DFT results

- 1T-TiSeS: optB86b-vdW V/N 20.2 Å³ per atom
- MnVOF₅·4H₂O (#1): HSE06+D3 V/N 9.0 Å³ per atom
- hafnium aluminum silicide Hf₂AlSi₂ (#127): r2SCAN meta-GGA V/N 16.6 Å³ per atom
- PbNd₂Si₂S₈ (#9): r2SCAN, averaged at 300 K, over all directions mean hole effective mass m_h* 2.40 m_e